Compound, Symmetry, System, Method, Result
CoNi2CuAl4, R-3m, "neutral Cu vacancy, 32-atom cell, from the pure elements", SevenNet-l3i5 (machine-learned potential), defect formation energy 0.13 eV
La-Ir-Pd compound La2IrPd, Fm-3m, -, HSE06, calculated bandgap 0.00 eV
Ge2VF8, C2/m, -, PBEsol+DMFT, largest screened d-shell local moment in the paramagnetic phase 1.884 μB; maximum instantaneous local moment of a d shell 2.120 μB
tungsten molybdenum germanide WMoGe4, Cmmm, "neutral Ge vacancy (next to 5 Ge, 3 Mo and 2 W), 36 atoms per supercell", PBEsol, DOS within ~0.4 eV of E_F 0.355 states/eV per atom